Computed values

formula & system & theory & remark & log10 of the net rate per site in s⁻¹, ignoring competing reactions (150 °C) & log10 of the net rate per site in s⁻¹, ignoring competing reactions (250 °C) & log10 of the net rate per site in s⁻¹, ignoring competing reactions (350 °C) \\
\hline
non-crystalline SiO2 with 4.1 surface OH groups per square nanometer & reaction [C4H12NSi]* + Ru(cymene)(chd) → [C4H12NSi]Ru(cymene)* + chd (Ru(cymene)(chd) = (1,3-cyclohexadiene)(p-cymene)ruthenium) at a full inhibitor layer of bis(dimethylamino)dimethylsilane (bound by SiMe2(NMe2)2 + H* → SiC4H12N* + C2H7N; 2.1 per nm²), supercell area 1.45 nm², p_gas = 10 Pa & transition-state theory on ωB97M-V//r²SCAN+rVV10 & not checked against measurements; a spectator ligand has slipped on or left its metal; no saddle was found; one patch of a glass that a learned potential made; the products lie above the transition state; the slab has a lower form; with estimated vibrations & -30.5 & -24.7 & -20.8 \\